ordered Mg<sub>0.5</sub>Zn<sub>0.5</sub>O [C2/m], -1.5% biaxial strain in the (001) plane by GGA-PBEsol -> directional harmonic mean hole mass ⟨1/m<sub>h</sub>*⟩⁻¹ 1.014 m_0, energy relative to the unstrained structure 4.330 meV/atom, average in-plane stress (tensile positive) -4.973 GPa
ordered W<sub>0.5</sub>Mo<sub>0.5</sub>STe, 2D slab, +4.8% biaxial strain in its plane by rev-vdW-DF2 -> directional harmonic mean hole mass ⟨1/m<sub>h</sub>*⟩⁻¹ 2.068 m_0, energy relative to the unstrained structure 55.51 meV/atom, mean in-plane stress (σ<sub>xx</sub> + σ<sub>yy</sub>)/2 (negative in compression) 5.174 N/m
zinc metasilicate [Cm], +1% uniaxial strain along [001] by PBE+D3 (remark: doubtful) -> directional harmonic mean hole mass ⟨1/m<sub>h</sub>*⟩⁻¹ 1.444 m_0
Hf2GeSiO8 [Cmm2] by GLLB-SC -> directional harmonic mean hole mass ⟨1/m<sub>h</sub>*⟩⁻¹ 2.112 m_0
NaLaMoO<sub>5</sub> [P4/nmm] by r²SCAN -> directional harmonic mean hole mass ⟨1/m<sub>h</sub>*⟩⁻¹ 2.157 m_0
MgZnCl4 [P-4m2], +1% uniaxial strain along [110] by rev-vdW-DF2 (remark: doubtful) -> directional harmonic mean hole mass ⟨1/m<sub>h</sub>*⟩⁻¹ 1.689 m_0
La<sub>2</sub>PbS<sub>4</sub> [I-42d], -2.4% biaxial strain in the (110) plane by SCAN -> directional harmonic mean hole mass ⟨1/m<sub>h</sub>*⟩⁻¹ 0.780 m_0
HfWO<sub>5</sub> [Pmc2<sub>1</sub>], on the lattice of TiWO5 by GGA-PBEsol (remark: doubtful) -> directional harmonic mean hole mass ⟨1/m<sub>h</sub>*⟩⁻¹ 4.199 m_0